Computed values

the reaction CHNH2* → CNH2* + H* on Ru(10-15) / rev-vdW-DF2 (remark: this method missed its lab check) / activation barrier from the adsorbed reactant 0.24 eV
the reaction CO* → C* + O* on Si-terminated IrSi(011) (axes b < a < c) / RPBE//rev-vdW-DF2 / activation barrier from the adsorbed reactant 2.48 eV / energy of the transition state relative to the gas-phase reactant 1.40 eV
the reaction CH3NH* → CH3N* + H* on Si-terminated NbSi2(10-12) / optB88-vdW//rev-vdW-DF2 (remark: the same calculation in rev-vdW-DF2 missed its lab check) / activation barrier from the adsorbed reactant 1.22 eV
CHCHCHCO(a) → CCHCHCO(a) + H(a) on the Rh(111) facet / r2SCAN+rVV10//rev-vdW-DF2 (remark: the same calculation in rev-vdW-DF2 missed its lab check; the slab's lower magnetic state isn't used) / activation barrier from the adsorbed reactant 0.28 eV
dissociation step Al(C5H7O2)* → Al* + C5H7O2* (C5H7O2 = acetylacetonate) on Mo(111), acac: acetylacetonate / RPBE//rev-vdW-DF2 (remark: DFT didn't follow the whole path) / activation barrier from the adsorbed reactant 0.79 eV
dissociation of adsorbed CH3CH(CH3)NCCH3 into CH3C(CH3)NCCH3* and H* on Si-terminated CoSi2(111) / RPBE//rev-vdW-DF2 / activation barrier from the adsorbed reactant 1.42 eV
SiH2Cl* → SiHCl* + H* on Si-terminated HfSi(210) (b < c < a) / rev-vdW-DF2 (remark: this method missed its lab check) / activation barrier from the adsorbed reactant 0.31 eV
surface reaction SiHN(CH3)2(ads) → SiN(CH3)2(ads) + H(ads) on C49-TiSi2(021) with Si termination (lattice parameters a < c < b) / rev-vdW-DF2 (remark: this method missed its lab check) / activation barrier from the adsorbed reactant 0.39 eV
CHNH2(a) → CHNH(a) + H(a) on the Ni(111) facet / RPBE//rev-vdW-DF2 / activation barrier from the adsorbed reactant 0.98 eV
CH3C(O)2N(a) → CH3C(O)N(a) + O(a) on the Cu(111) facet / rev-vdW-DF2 (remark: this method missed its lab check) / activation barrier from the adsorbed reactant 0.09 eV
RuCl2(CO)(a) → RuCl2(a) + CO(a) at the Al-terminated RuAl(100) surface / r2SCAN+rVV10//rev-vdW-DF2 (remark: the same calculation in rev-vdW-DF2 missed its lab check; the saddle has no imaginary mode on a rigid slab) / activation barrier from the adsorbed reactant 2.21 eV
the reaction SiBr2N(CH3)2* → SiBrN(CH3)2* + Br* on Si-terminated hexagonal MoSi2(10-11) / r2SCAN+rVV10//rev-vdW-DF2 (remark: the same calculation in rev-vdW-DF2 missed its lab check) / activation barrier from the adsorbed reactant 0.18 eV
reaction SiOC(CH3)(CHC(CH3)(O))* → acac* + Si* on Si-terminated PtSi(011) (axes b < a < c), acac: acetylacetonate / optB88-vdW//rev-vdW-DF2 (remark: the same calculation in rev-vdW-DF2 missed its lab check; the barrier may be too low, as DFT didn't follow the whole path; a much lower path may exist) / activation barrier from the adsorbed reactant 1.39 eV
surface reaction SiHN(CH3)2_ads → N(CH3)2_ads + SiH_ads on tetragonal WSi2(112), Si termination / r2SCAN+rVV10//rev-vdW-DF2 (remark: the same calculation in rev-vdW-DF2 missed its lab check; the surface itself rearranges) / activation barrier from the adsorbed reactant 0.11 eV
CCHCC(a) → CCHC(a) + C(a) on the iridium (211) surface / RPBE//rev-vdW-DF2 / activation barrier from the adsorbed reactant 1.48 eV
the reaction CH3NC(CH3)N* → CH3CNCH3* + N* on Sc/Si-terminated ScSi(010) (axes c < a < b) / r2SCAN+rVV10//rev-vdW-DF2 (remark: the same calculation in rev-vdW-DF2 missed its lab check; the program warned about an electronic state) / activation barrier from the adsorbed reactant 1.09 eV
the reaction OH* → H* + O* on N-terminated ε-TaN(10-11) / optB88-vdW//rev-vdW-DF2 (remark: the same calculation in rev-vdW-DF2 missed its lab check) / activation barrier from the adsorbed reactant 0.69 eV
reaction RhCp(CO)* → Rh(CO)* + (Cp)* on Al/Rh-terminated RhAl(110) / optB88-vdW//rev-vdW-DF2 (remark: the same calculation in rev-vdW-DF2 missed its lab check) / activation barrier from the adsorbed reactant 0.82 eV
decomposition of MoNI2* to MoI2* + N* on the Mo/N-terminated (001) surface of β-Mo2N / RPBE//rev-vdW-DF2 (remark: only an estimate, as no saddle converged) / activation barrier from the adsorbed reactant 1.17 eV
elementary step SiH2Cl* → SiH2* + Cl* on the Ni-terminated (100) surface of δ-Ni2Si (axes b < a < c) / rev-vdW-DF2 (remark: this method missed its lab check) / activation barrier from the adsorbed reactant 0.41 eV
loss of one O atom from adsorbed CH3CCHC(CH3)O to the surface, forming CH3CCHCCH3* and O*, on Al-terminated CuAl2(001) (θ phase) / rev-vdW-DF2 (remark: this method missed its lab check) / activation barrier from the adsorbed reactant 0.32 eV
dissociation of adsorbed AlH3F into AlH2F* and H* on Al-terminated Al3Ta(110) / optB88-vdW//rev-vdW-DF2 (remark: the same calculation in rev-vdW-DF2 missed its lab check; only an estimate, as no saddle converged; the top lies below the separated reactants or products) / activation barrier from the adsorbed reactant -0.07 eV
decomposition of adsorbed Al(CH3CH(CH2)CH3)Br to adsorbed AlBr and CH3CH(CH2)CH3 on the Al/Sc termination of Al3Sc(111) / r2SCAN+rVV10//rev-vdW-DF2 (remark: the same calculation in rev-vdW-DF2 missed its lab check) / activation barrier from the adsorbed reactant 1.22 eV
WO(OH)(a) → WO2(a) + H(a) on the W(110) facet / RPBE//rev-vdW-DF2 / activation barrier from the adsorbed reactant 0.70 eV
cleavage of surface-bound PO into adsorbed O and P atoms on the Al-terminated (110) facet of γ-TiAl / rev-vdW-DF2 (remark: this method missed its lab check) / activation barrier from the adsorbed reactant 0.03 eV
formation of CH3* and H* from CH4* on the Al/Ni-terminated NiAl(110) slab with Al preadsorbed at an areal density of 12.8 nm⁻², 0.94 nm² cell / optB88-vdW//rev-vdW-DF2 (remark: the same calculation in rev-vdW-DF2 missed its lab check on clean surfaces' barriers) / activation barrier from the adsorbed reactant 1.59 eV / energy of the transition state relative to the gas-phase reactant 1.44 eV / energy of the transition state less that on the clean surface, both relative to the gas 0.12 eV
the reaction SiH3N(C(CH3)(NCH3))(CH3)* → Me-amd* + SiH3* on Ni/Si-terminated NiSi(111), Me-amd: N,N'-dimethylacetamidinate / RPBE//rev-vdW-DF2 (remark: it probably has a faster way to split) / activation barrier from the adsorbed reactant 0.66 eV / energy of the transition state relative to the gas-phase reactant 0.23 eV
surface reaction H2O_ads → OH_ads + H_ads on CoAl(110), Al/Co termination / optB88-vdW//rev-vdW-DF2 (remark: the same calculation in rev-vdW-DF2 missed its lab check) / activation barrier from the adsorbed reactant 0.50 eV / energy of the transition state relative to the gas-phase reactant 0.03 eV
dissociation of adsorbed TiHCl3 into TiCl3* and H* on Al-terminated Al3Ti(110) / RPBE//rev-vdW-DF2 / activation barrier from the adsorbed reactant 0.71 eV
the reaction Ti(NH2)CpCl2* → Ti(NH2)CpCl* + Cl* on N/Ti-terminated TiN(100) / optB88-vdW//rev-vdW-DF2 (remark: the same calculation in rev-vdW-DF2 missed its lab check) / activation barrier from the adsorbed reactant 0.15 eV
surface reaction CH2CCCHCHCH_ads → CH2CCCHCHC_ads + H_ads on IrAl(110), Al/Ir termination / optB88-vdW//rev-vdW-DF2 (remark: the same calculation in rev-vdW-DF2 missed its lab check) / activation barrier from the adsorbed reactant 0.86 eV
HN(CH3)2* → N(CH3)2* + H* on Si-terminated TiSi(210) (b < c < a) / optB88-vdW//rev-vdW-DF2 (remark: the same calculation in rev-vdW-DF2 missed its lab check) / activation barrier from the adsorbed reactant 1.14 eV / energy of the transition state relative to the gas-phase reactant -0.33 eV